r2SCAN, against HSE06's band edges run on SrSiO3 [Pm-3m], Mo on Si's site finished: donor ionization energy = 2.13 eV, acceptor transition level relative to the valence band maximum = 3.24 eV, deepest defect energy level (above the VBM or below the CBM, whichever is closer) = 2.13 eV
the study of adsorption in HSE06 (starting from r2SCAN's structures) run on rubidium niobate(110) slab [C2/m] finished: HSE06 ΔE_ads(H) = 0.63 eV
r2SCAN+D4 run on B15BiSe16 [Cm] finished: average volume per atom = 17.4 Å^3/atom
r2SCAN+rVV10 run on (NF4)(BF4) [Pbcm] finished: E_f = -1.60 eV/atom
r2SCAN+rVV10 run on Ag2HgSe2SnTe2(100) slab [P1] finished: surface formation energy = 0.36 J/m²
r²SCAN run on monoclinic strontium metaniobate(012) slab finished: valence band maximum below the vacuum level = 6.07 eV
HSEsol run on sulvanite Cu3NbTe4 finished: calculated band gap = 1.57 eV
r2SCAN+rVV10 run on hafnium indium carbide MAX phase finished: average volume per atom = 17.4 Å^3/atom
r²SCAN run on CuNi3 [I4/mmm] finished: highest magnetic moment on any atom = 0.75 Bohr magnetons, saturation magnetization = 0.52 T, absolute value of the spin polarization at E_F = 63 %, ferromagnetic stabilization energy relative to the lowest competing magnetic order = 55 meV per magnetic atom
r2SCANh run on Cu16Cd7GeSi8Se24S8 [Cm] finished: calculated band gap in the presence of spin-orbit coupling = 1.68 eV, ρ_calc = 5.13 g/cm³, formation energy with respect to competing phases = 18 meV per atom
r2SCAN+rVV10 run on BiScSe3 [Pnma] finished: shear modulus G = 20 GPa, Young's modulus E = 51 GPa
r2SCAN+rVV10 run on manganese(II) phosphate [P21/c] finished: bulk modulus B_0 = 91 GPa
r²SCAN run on HgCd4Te5 [I-4], (211) surface finished: surface formation energy = 0.33 J/m²
r²SCAN run on Ac2SnTe [I41/amd] finished: average volume per atom = 39.5 Å^3/atom
r²SCAN run on Cu2In2S3Te [C2] finished: E_f = -0.54 eV/atom
r²SCAN run on La2Ni4Sb3Sn [P-4m2] finished: average volume per atom = 20.1 Å^3/atom